Computed values

DFT (r2SCAN) predicts that intermetallic Zr8Rh3Cu (space group P4/mmm, #123) has a formation enthalpy of -0.47 eV per atom.
DFT (r2SCAN) gives the yttrium chromium carbide Y12Cr5C15 (space group P-62m, #189) a formation enthalpy of -0.42 eV per atom.
r2SCAN+rVV10 gives the chromium tin sulfide CrSnS3 (space group R-3, #148) a formation enthalpy of -0.73 eV per atom.
DFT (r2SCAN) predicts that AlC2PZr4 (space group P-6m2, #187) has a formation enthalpy of -0.98 eV per atom.